Calculated properties

Formula & Symmetry & Functional & Remark & Enthalpy of mixing ΔH_mix from the Fmm2 end members ZrTa2MoSi2 and ZrTa2MoGe2 [meV per atom] \\
\hline
ordered ZrTa2MoSi0.5Ge1.5 & C2 & MS-PBEl & doubtful: it includes the strain energy of another functional's geometry & -0.147 \\